Calculated properties

| compound | symmetry | theory | result |
|---|---|---|---|
| Eu2 Nb1 O7 Sc1 | Imma, No. 74 | r2SCAN shifted to the HSE06 gap | long-wavelength limit of the optical refractive index n∞ 2.10; electronic dielectric constant 4.43; real refractive index (589 nm) 2.18; Δn (long-wavelength limit) 0.065; birefringence at a wavelength of 589 nm 0.077; direct optical absorption onset E_onset at 1 μm⁻¹ 2.88 eV |
| Al1 Ca1 F1 O4 Sr2 | Fmmm, No. 69 | r²SCAN | density of states effective mass for electrons 0.43 m0; 300 K effective density of conduction-band states NC 7.2e+18 per cm³; energy offset of the second conduction band from the first 0.70 eV; valence-band hole effective mass 2.1 m0; valence band DOS mass 4.6 m0; VB effective density of states at 300 K 2.5e+20 per cm³ |
| Cu3 Si2 Sr1 | C2/m, No. 12 | r²SCAN | Cu 3d electron count per atom (filled states) 9.7; DOS-weighted average of E − EF over occupied Cu 3d states -3.47 eV; Si 3p electron count per atom (filled states) 3.6; DOS-weighted average of E − EF over occupied Si 3p states -3.05 eV |
| Ba1 Ga2 Rh3 | P6/mmm, No. 191 | r²SCAN | EFG Vzz (Ba) 13.6 ×10²¹ V/m²; EFG asymmetry (Ba) 0.00; size of the Ba NMR quadrupolar coupling CQ 77.3 MHz; maximum barium nuclear quadrupole resonance (NQR) frequency 38.7 MHz; EFG Vzz (Rh) -6.72 ×10²¹ V/m²; EFG asymmetry (Rh) 0.71 |